Calculated properties

Q: What does DD-PBE0 on HSE06 geometries give for As on N's site next to Mn on Ga's site in wurtzite GaN (P63mc) (charge +2, spin 1, about C3v symmetry, nucleus: Ga with 4 N at 1.91 to 2.01 Å, 2.91 Å from the atom with the most spin, mean of 3 alike)?
A: The nuclear quadrupole coupling constant (NQCC) of gallium-69 is 27.5 MHz and the spin-up minus spin-down electron count in the atom's Voronoi cell is 0.008 electrons.